Calculated properties

| Compound | Space group | System | Theory | Workfunction [eV] |
|---|---|---|---|---|
| Ca4Sn2N (calcium tin nitride) | I41/amd | (001) slab, 14.3 Å thick | HSE06 | 4.0 |
| Ti2WNi | P4/mmm | (110) surface, 6.6 Å film | LDA | 4.3 |